DFT results

Y₃Ni₄Zn₂ (C2/m), lattice parameters set to Sc₃Ni₄Zn₂ values / HSE06 hybrid DFT / calculated band gap: 0.00 eV
WNbSeTe₃ (P3m1) / DFT-LDA / calculated band gap: 0.00 eV